Computed values

[HSE06 ΔSCF on r2SCAN geometries] low-density a-InGaZnO₄ (ρ = 5.53 g/cm³), In atom (with a share of the trapped electrons; neighbours O at 2.06, 2.11 and 2.14 Å; nearest metal In at 2.87 Å; 2.76 Å from the defect) at an O vacancy (charge 0; the missing O was bonded to 3 In and 1 Ga; nearest metals In at 2.2 Å, Ga at 2.2 Å, In at 2.4 Å, In at 2.8 Å and In at 3.0 Å) (remark: not checked against measurements; a learned potential made the glass): core-level In 3d binding-energy shift (relative to its element's mean in the defect-free film) = 0.03 eV